BeZn2S3 (space group R3m) was studied in mBJ, where its direction-averaged hole mass m<sub>h</sub> (harmonic mean) equals 0.674 m_0.
InTaF<sub>6</sub> (space group R-3m) was studied in SevenNet-l3i5 (machine-learned potential), where its minimum optical phonon frequency ω<sub>min</sub> at the Γ point (imaginary modes negative) equals -51.10 1/cm.
CsAgH<sub>3</sub> (space group I4/mmm) was studied in DFT-HSE06, where its elastic stiffness coefficient c<sub>13</sub> equals 7.23 GPa, its elastic stiffness coefficient c<sub>33</sub> equals 18.24 GPa, its elastic stiffness coefficient c<sub>44</sub> equals 8.38 GPa, its ν<sub>H</sub> equals 0.228, its polycrystalline longitudinal elastic wave velocity v<sub>l</sub> equals 2.192 km s⁻¹ and its transverse elastic wave velocity in the polycrystal equals 1.301 km s⁻¹.
Within DFT-PBEsol, L10 AuCu (-2.4% uniaxial strain along [001]) (remark: without LO-TO splitting) is found to have a top zone-centre optical mode of 205 1/cm.
Within optB88-vdW, BaMgBiBr (space group R-3m) is found to have a V/N of 36 Å3/atom.
Within SCAN, W<sub>4</sub>GeSi<sub>7</sub> (space group Pmm2) is found to have a density of states within about 0.4 eV of the Fermi energy of 0.108 states/eV per atom.
Sc<sub>2</sub>IrGa (space group Fm-3m) was studied in DFT-r2SCAN, where its density of states within about 0.2 eV of the Fermi energy equals 0.431 states/eV per atom, its average Fermi velocity equals 5.235 10⁵ m/s, its Hill shear modulus equals 52.13 GPa, its E<sub>Hill</sub> equals 137.8 GPa, its elastic stiffness coefficient c<sub>11</sub> equals 176.7 GPa and its elastic stiffness coefficient c<sub>12</sub> equals 104.8 GPa.
Li3MoO3F3 (space group R3) was studied in DFT-HSE06, where its calculated smallest direct gap equals 5.913 eV.
Ti2Ru3RhAl2 (space group P4/mmm) was studied in DFT-PBEsol, where its density of states within about 0.2 eV of the Fermi energy equals 0.308 states/eV per atom, its Hill shear modulus equals 114.5 GPa, its E<sub>Hill</sub> equals 293.7 GPa, its elastic stiffness coefficient c<sub>11</sub> equals 411.9 GPa, its elastic stiffness coefficient c<sub>12</sub> equals 130.2 GPa and its elastic stiffness coefficient c<sub>13</sub> equals 131.8 GPa.
zircon-type LuPO4 (space group I41/amd) (+3% uniaxial strain along [001], other dimensions held) was studied in DFT-HSE06, where its calculated smallest direct gap equals 7.692 eV. In experiments on unstrained LuPO4 (I41/amd), the band gap is 8.27 eV (approximate).
Within DFT (LDA), Cs3Au2Br (space group Immm) is found to have a V/N of 42 Å3/atom.
La3LuS6 (space group P3m1) was studied in r2SCAN+SOC, where its V/N equals 26 Å3/atom.
PbLaKSeTe<sub>2</sub> (space group Cmcm) was studied in DFT-r2SCAN, where its crystallographic density D<sub>x</sub> equals 5.209 g/cm3, its mean nearest-neighbour (NN) spacing equals 3.105 Å, its unit cell dimension a equals 5.174 Å, its unit cell dimension b equals 15.28 Å, its unit cell dimension c equals 11.61 Å and its mean bond length between the K site and its 4 nearest neighbours equals 3.716 Å.
Within DFT-r2SCAN, Mg<sub>3</sub>Zn<sub>2</sub>O<sub>5</sub> (space group Immm) (at 2 GPa) is found to have a unit cell dimension a of 2.984 Å, a unit cell dimension b of 4.210 Å, a unit cell dimension c of 14.90 Å, a crystallographic density D<sub>x</sub> of 5.034 g/cm3, a mean nearest-neighbour (NN) spacing of 2.090 Å and a minimum distance from Zn to its nearest neighbors of 2.105 Å.
Within DFT-r2SCAN, Zn<sub>2</sub>Mg<sub>2</sub>SeTe<sub>3</sub> (space group R3m) (-1% uniaxial strain along [11-20]) is found to have a calculated electronic band gap of 2.1 eV.
Within GW (G₀W₀@r2SCAN), Mg2Cd3STe4 (space group R3m) is found to have a calculated smallest direct gap of 1.976 eV.